Computed values

When Ga4PAs2Sb (I-42m) (on the lattice of In4PAs2Sb) is calculated with PBE, the lowest zone-center optical phonon frequency (negative if imaginary) is 80.02 cm⁻¹.